First-principles data

| crystal | system | functional | remark | bulk energy difference ΔE, parent phase minus monoclinic (P21/c) phase [meV per cation] |
|---|---|---|---|---|
| a free-standing (001) film of 4 cation layers cut from polar orthorhombic (Pca21) HfO2 | polar axis c, 1×2 cell, with 1 × (O²⁻ added on the positive face and O²⁻ taken off on the negative face) per 52 Å² cell | LDA on r²SCAN+rVV10 geometries | not checked against measurements | 48.6 |